Computed values

Cs4PtSn9 (Cmme, no. 67) was studied in r²SCAN+rVV10, where its formation enthalpy equals -0.3 eV atom⁻¹.

Within r2SCAN, SrCa2O3 (Immm, no. 71) is found to have a formation enthalpy of -3.1 eV atom⁻¹.

Ca6SnO8 (Fm-3m) was studied in r2SCAN, where its formation enthalpy equals -3.0 eV atom⁻¹.

K2ZrO2(O2) (P-1, no. 2) (non-spin-polarized) was studied in r2SCAN, where its formation enthalpy equals -2.3 eV atom⁻¹.

Within r²SCANh, Ag16Al15SbTe8S24 (P1, no. 1) (non-spin-polarized) is found to have a formation enthalpy of -0.8 eV atom⁻¹.

Within r2SCAN, Ag4GaTa3O12 (P21/m, no. 11) is found to have a formation enthalpy of -1.9 eV atom⁻¹.

Within r2SCAN, Sc9Pt27B (P63/mcm, no. 193) (non-spin-polarized) is found to have a formation enthalpy of -1.1 eV atom⁻¹.

Within r2SCAN, Ag2TeO4 (Fd-3m, no. 227) is found to have a formation enthalpy of -0.6 eV atom⁻¹.

Within r2SCAN, Zr2TiO6 (P321, no. 150) is found to have a formation enthalpy of -3.6 eV atom⁻¹.

Within r2SCAN, CsZr8Se9 (P-6m2, no. 187) is found to have a formation enthalpy of -1.5 eV atom⁻¹.

Within r²SCAN+rVV10, Mg3Te2Se (Cc) is found to have a formation enthalpy of -1.2 eV atom⁻¹.

KBa7V4O16TeI (P1) was studied in r2SCAN, where its formation enthalpy equals -2.9 eV atom⁻¹.

Within r2SCAN, CaHf7S12 (Cmcm) is found to have a formation enthalpy of -1.8 eV atom⁻¹.

Zn11SiTe8Se4 (P1, no. 1) was studied in r²SCAN+rVV10, where its formation enthalpy equals -0.5 eV atom⁻¹.

Within r²SCAN+rVV10, MoIn26P27 (F-43m, no. 216) is found to have a formation enthalpy of -0.3 eV atom⁻¹.

Within r²SCAN+rVV10, Rh2Cu2Zn2Ge (I4/mmm, no. 139) is found to have a formation enthalpy of -0.3 eV atom⁻¹.

Within r²SCANh, InAl3O6 (R3) is found to have a formation enthalpy of -2.9 eV atom⁻¹.

Within r2SCAN, MgSnAs2 (P-4m2) is found to have a formation enthalpy of -0.4 eV atom⁻¹.

Within r2SCAN, Cu2Mo4O13 (P-1, no. 2) (non-spin-polarized) is found to have a formation enthalpy of -1.8 eV atom⁻¹.

V3Ni10Si (C2/m, no. 12) was studied in r²SCANh, where its formation enthalpy equals -0.2 eV atom⁻¹.

Hf3AsN3 (R3m, no. 160) was studied in r2SCAN, where its formation enthalpy equals -1.6 eV atom⁻¹.

Within r²SCAN+rVV10, ErVO4 (I41/a) is found to have a formation enthalpy of -3.4 eV atom⁻¹.

MgNiGa2 (Cmcm, no. 63) was studied in r2SCAN, where its formation enthalpy equals -0.3 eV atom⁻¹.

Nb4N5 (I-4m2) was studied in r2SCAN, where its formation enthalpy equals -1.2 eV atom⁻¹.

BaSc19As13S7 (Pmmm, no. 47) was studied in r2SCAN, where its formation enthalpy equals -1.8 eV atom⁻¹.

CsTa8Te12 (P-1, no. 2) was studied in vdW-DF-cx, where its formation enthalpy equals -0.4 eV atom⁻¹.

Ti3ON3 (I-43m, no. 217) was studied in r2SCAN, where its formation enthalpy equals -2.1 eV atom⁻¹.

Within r2SCAN, KBa7Bi4Sc4O24 (P-43m, no. 215) is found to have a formation enthalpy of -2.6 eV atom⁻¹.

Within PBEsol, Na7O2(PO4) (P213, no. 198) is found to have a formation enthalpy of -1.8 eV atom⁻¹.

Ti(SO4)(SeO3) (P-3, no. 147) was studied in r²SCAN+rVV10, where its formation enthalpy equals -1.8 eV atom⁻¹.

La6MoSb2 (P-62m, no. 189) was studied in r2SCAN, where its formation enthalpy equals -0.6 eV atom⁻¹.

Within r2SCAN, Rb3La2AuS4 (P2/m, no. 10) is found to have a formation enthalpy of -1.8 eV atom⁻¹.